Compound; Symmetry; System; Theory; Heat of solution of Pd [eV]; Heat of solution of Pd at saturation [eV]; Change of volume by one atom of Pd [Å³]
Co10GeB3; Fm-3m, #225; Pd at infinite dilution; DFT (r2SCAN); 0.14; 0.82; 4.8
Zr3C; R-3m; dilute Pd solute; DFT (r2SCAN); -0.74; 0.74; -8.1
GaTi6C; R-3, #148; Pd at infinite dilution; DFT (r2SCAN); -0.98; 0.39; 0.3
alpha-WB; -; Pd at infinite dilution; DFT (r2SCAN); 1.31; 1.55; 0.8